bare (111)-oriented platinum surface, ordered monolayer of the carboxylic acid C13H10O2 (R-COOH → RCOO* + ½ H2, R = biphenyl-4-yl), grafting density 4.28 molecules/nm², 2 per simulation cell
functional: rev-vdW-DF2
remark: this kind of calculation missed its lab check
coating thickness t (highest atom of the surface before coating to highest atom of the monolayer, H ignored): 11.3 Å

bare (111)-oriented rhodium surface, ordered monolayer of the phosphonic acid C7H9O3P (R-PO(OH)2 → RPO3H* + ½ H2, R = benzyl), grafting density 4.6 molecules/nm², 2 per simulation cell
functional: rev-vdW-DF2
remark: this kind of calculation missed its lab check
coating thickness t (highest atom of the surface before coating to highest atom of the monolayer, H ignored): 7.8 Å